DFT results

In experiments on GaSb (zincblende, F-43m), the work function is 4.76 eV. According to HSE12s, the (0001) surface of GaSb (space group R-3m) (14.2 Å film) has a work function of 5.0 eV.
At the PBEsol level, a (101)-oriented Mg1 Sc4 Zr1 surface (space group P4/mmm, tetragonal) (12.4-Å-thick slab) shows a work function of 3.3 eV.
According to optB86b-vdW, a (0001)-oriented Ir3 Mo1 surface (space group P6₃/mmc, hexagonal) (8.7-Å-thick slab) has a work function of 5.5 eV.
According to GAM, a (11-20)-oriented As1 La1 N1 Zn1 surface (space group P6₃mc, hexagonal) (6.0-Å-thick slab) has a work function of 4.0 eV.
At the HSE06+D3(BJ) level, a two-dimensional structure of Al1 B7 N4 P4 (space group Cm, monoclinic) (2-layer slab) (remark: doubtful: the k-mesh, or the interpolation on it, may be too coarse) shows a work function of 5.0 eV.
According to HISS, a (001)-oriented Co2 Fe1 surface (space group C2/m, monoclinic) (15.8-Å-thick slab) has a work function of 3.6 eV.
According to optB88-vdW, the (110) surface of V3Ir (space group Fm-3m) (4.2 Å film) has a work function of 4.3 eV.
At the LDA level, a (100)-oriented Mg1 Rh1 Zr1 surface (space group P4/nmm, tetragonal) (16.2-Å-thick slab) shows a work function of 4.1 eV.
At the r2SCAN+rVV10 level, the (001) surface of MgScZn3 (space group Cmcm) (6.5 Å film) shows a work function of 4.3 eV.
At the HSE06 level, a two-dimensional structure of Nb2 Pt1 Te6 (space group C2/m, monoclinic) (layer count 1) shows a work function of 4.8 eV.
According to HSE06, a (100)-oriented Au1 Ba2 Se1 surface (space group Pmmn, orthorhombic) (9.1-Å-thick slab) has a work function of 2.4 eV.
At the rev-vdW-DF2 level, the (10-10) surface of Sr2Cu3Al6 (space group P-62m) (20.1 Å film) shows a work function of 3.2 eV.
According to r²SCAN, a (001)-oriented Au5 Cu6 Pt1 surface (space group Immm, orthorhombic) (11.8-Å-thick slab) has a work function of 4.8 eV.
According to r²SCAN, a (11-20)-oriented In1 Sc2 Se1 surface (space group P6₃/mmc, hexagonal) (7.3-Å-thick slab) has a work function of 3.1 eV.
According to HSE06, the (11-20) surface of Cu3Al4 (space group R3m) (4.1 Å film) (remark: doubtful: the cells may differ in a second way, such as a distortion that only some of them made, so their differences needn't come from the stated change) has a work function of 4.5 eV.
At the r²SCAN level, the (110) surface of PdAu2Sn4 (space group C2/m) (3.9 Å film) shows a work function of 4.4 eV.
At the PBEsol level, a (110)-oriented Ir1 Nb3 Pt2 surface (space group P4/mmm, tetragonal) (4.0-Å-thick slab) shows a work function of 4.4 eV.
According to r²SCAN, the (001) surface of LaIrIn4 (space group Pmma) (14.9 Å film) has a work function of 3.4 eV.
At the HSE06 level, a (001) thin film of Ba2 La1 O3 (~12 Å thick, indexed on the ordered crystal's axes, outermost Ba replaced by Sr) shows a work function of 2.8 eV.
At the optPBE-vdW level, a (010) thin film of Cd1 Sb1 Tl1 (approx. thickness 10 Å, Hg instead of the outermost Tl) shows a work function of 4.7 eV.
According to PBEsol, the (100) surface of ScV2 (space group I4/mmm) (7.9 Å film) has a work function of 3.3 eV.
At the HSE12s level, a (110)-oriented Fe1 Ni1 Zn2 surface (space group P4/mmm, tetragonal) (7.4-Å-thick slab) (remark: doubtful) shows a work function of 4.1 eV.
According to HSE06, a (010)-oriented Mo3 Ta3 W2 surface (space group Immm, orthorhombic) (4.5-Å-thick slab) has a work function of 4.7 eV.
According to MS0, the (110) surface of HfZrAg (space group P4/mmm) (6.8 Å film) has a work function of 3.7 eV.
According to r²SCAN, a (110)-oriented Al1 Mg1 Ni1 Ru1 surface (space group F-43m, cubic) (12.6-Å-thick slab) has a work function of 4.4 eV.
At the r²SCAN level, a (110) thin film of Al1 Si1 Y1 (~7 Å thick, indexed on the ordered crystal's axes, outermost Al replaced by Cd) shows a work function of 3.9 eV.
At the r²SCAN level, the (001) surface of Au3In (space group Pmmn) (5.1 Å film) shows a work function of 4.7 eV.
At the HSE06 level, a (100)-oriented Al2 Pt5 Y1 surface (space group I4/mmm, tetragonal) (6.1-Å-thick slab) shows a work function of 4.4 eV.
At the r²SCAN level, a (100) thin film of As1 Co1 Hf1 Zr1 (~10 Å thick, indexed on the ordered crystal's axes, outermost As replaced by Sb) shows a work function of 4.2 eV.
According to r²SCAN, a (10-10) thin film of C1 Hf2 Zn1 (~8 Å thick, indexed on the ordered crystal's axes, outermost Zn replaced by Pb) has a work function of 3.9 eV.
According to r²SCAN, a (100) film of Fe4Pd4Ni5 (about 9 Å thick (on the ordered crystal's own axes)) has a work function of 4.5 eV.
At the vdW-DF2 level, a (11-20)-oriented Au2 Pt1 surface (space group P-3m1, trigonal) (7.1-Å-thick slab) shows a work function of 5.0 eV.